Calculated properties

CrTi3Se6S2 (space group C2/m) by r2SCAN+rVV10 (remark: the magnetic order is undecided) => maximum local magnetic moment 2.61 μB, saturation magnetisation μ_0M_s 0.00 T, absolute spin polarisation at the Fermi level 0.00 %, magnetic energy difference ΔE = E_other − EFM (lowest-energy other order) -1 meV per magnetic atom
MoTc2Ni3Si3 (space group #62) by r2SCAN meta-GGA (remark: the magnetic order is undecided) => maximum local magnetic moment 0.28 μB, saturation magnetisation μ_0M_s 0.07 T, absolute spin polarisation at the Fermi level 5 %, magnetic energy difference ΔE = E_other − EFM (lowest-energy other order) 0.0 meV per magnetic atom
CaCuZnMnSe4 (space group P4/nmm) by r2SCAN meta-GGA (remark: the magnetic order is undecided) => maximum local magnetic moment 4.15 μB, saturation magnetisation μ_0M_s 0.27 T, absolute spin polarisation at the Fermi level 66 %, magnetic energy difference ΔE = E_other − EFM (lowest-energy other order) 0.0 meV per magnetic atom
Zr3CoZn (space group #123) by r2SCAN meta-GGA (remark: the magnetic order is undecided) => maximum local magnetic moment 1.51 μB, saturation magnetisation μ_0M_s 0.12 T, absolute spin polarisation at the Fermi level 14 %, magnetic energy difference ΔE = E_other − EFM (lowest-energy other order) 1 meV per magnetic atom